Computed values

A substitutional Al impurity at the Ti site in a sheet of titanium(IV) sulfide (TiS$_{2}$) (8.33% Al substitution) was studied in DFT (PBEsol), where its work function Φ equals 6.15 eV.